[LAK on r2SCAN geometries] 4H-SiC (P63mc) with B on 0.781% of the Si sites (3.8×10²⁰ cm⁻³), periodic array of neutral dopants, site beside 4 C (hexagonal), at the undoped r2SCAN lattice, site symmetry 3m, no spin-orbit coupling (remark: not checked against measurements; another form is close in energy, and other methods may prefer it): shift of the valence band edge on doping (aligned at the host's cores) = 0.084 eV, spectral weight kept by the valence band edge = 83 %, share of the valence band edge on B = 1.2 %, shift of the conduction band edge on doping (aligned at the host's cores) = 0.026 eV, spectral weight kept by the conduction band edge = 99 %, share of the conduction band edge on B = 0.1 %